{"formula": "potassium cuprate(III) (KCuO2)", "case": "(100) thin film, about 9 Å thick, with Rb for the outermost K", "xc": "HISS", "computed energy band gap [eV]": 3.3}